DFT results

1. FeIr2Rh (space group I4/mmm), (100) surface, 5.7 Å film: TM magnetization M 0.89 μ_B/atom
2. Al₂Ga₂In₃P₇ (space group No. 160), neutral In_Ga (site 2 of 2), 42-atom cell, from the pure elements: DFT (PBEsol) formation energy E_f 0.30 eV
3. B₂FeMn₂ (101) surface (space group No. 127), 6.4 Å film: BEEF-vdW work function Φ 4.50 eV
4. FeMg₂Rh₄Zr (space group No. 123): DFT (r2SCAN) electronic density of states near the Fermi level (within about 0.4 eV) 0.266 states/eV per atom, spin polarization around the Fermi energy 2.46 %, largest on-site spin moment 3.495 μB
5. BaO₇Sn₂Zr (space group No. 5): mBJ effective mass of electrons 0.62 m0
6. O₁₄Ru₃Sr₆ (space group No. 143), Os_Ru (site 2 of 3), 1 in 6: DFT (PBEsol) (remark: not the ground state; doubtful: two programs disagree under PBEsol) electronic density of states near the Fermi level (within about 0.4 eV) 0.336 states/eV per atom, spin polarization around the Fermi energy -24.03 %, total magnetic moment per cell 12 μB, largest on-site spin moment 1.583 μB
7. Ti5Cu (space group Cmmm), Pt substituting for Cu, 1 in 6: hybrid DFT (HSE06) energy of substitution -2.69 eV
8. Au₂Ga₄Sr₃ (space group No. 12): MACE-MPA-0 (machine-learned potential) wavenumber of the lowest-lying optical phonon at the Brillouin zone centre (negative if imaginary) 15.40 cm⁻¹